Computed values

Formula & Space group & Theory & Result \\
\hline
Zr2FeSi & Amm2 & r2SCAN meta-GGA & resistivity times mean free path along worst axis 63.4 ×10⁻¹⁶ Ω m² \\
Ag3 F12 K1 Mg4 & #204 & r2SCAN meta-GGA & bulk over shear modulus 2.16; longitudinal sound speed 5.57 km/s; transverse sound speed 2.98 km/s; mean sound speed 3.33 km/s; Debye temperature 432 K; minimum lattice thermal conductivity 1.2 W/(m K) \\